We ran r²SCAN+rVV10 on MoO2Cl2 adsorbed on a full inhibitor layer of acetic acid (bound by AcOH + OH* → C2H3O2* + H2O; 5.4 per nm²) on amorphous Al₂O₃ film surface with an areal OH density of 7.2/nm² (1.11 nm² cell) (remark: one patch of a glass that a learned potential made; the reference layer relaxed to a lower form; the slab has a lower form) and found that its shortest molybdenum–oxygen distance, from the molecule to an inhibitor is 2.19 Å, its precursor Mo height above the top non-hydrogen atom of the undisturbed layer is 1.4 Å and its net Bader charge of the adsorbed molecule is -0.11 e.